{"compound": "Sn2SSe", "system": "sheet", "method": "SCAN", "electron affinity [eV]": 3.23}
{"compound": "WMo2S6", "system": "sheet", "method": "MS2", "electron affinity [eV]": 4.38}
{"compound": "AgAs2BiSe6", "system": "sheet, on the lattice of AgP2BiSe6", "method": "HSE06@PBE", "remark": "doubtful", "electron affinity [eV]": 4.56}
{"compound": "GeBiSbTe4", "system": "sheet", "method": "DFT-PBEsol", "remark": "doubtful", "electron affinity [eV]": 4.77}
{"compound": "BiOI", "system": "sheet", "method": "DFT-PBEsol", "electron affinity [eV]": 4.74}
{"compound": "BiSbTe3", "system": "sheet", "method": "DFT (LDA)", "electron affinity [eV]": 4.55}
{"compound": "Sb4SSeTe4", "system": "sheet, uniaxial ε = +1% along the shortest lattice translation", "method": "DFT-r2SCAN", "remark": "doubtful", "electron affinity [eV]": 4.15}
{"compound": "GaB3N2P2", "system": "sheet, in-plane uniaxial ε = -2%, ⊥ shortest lattice translation", "method": "HSEsol", "remark": "doubtful: the cell may not be fully relaxed", "electron affinity [eV]": 3.33}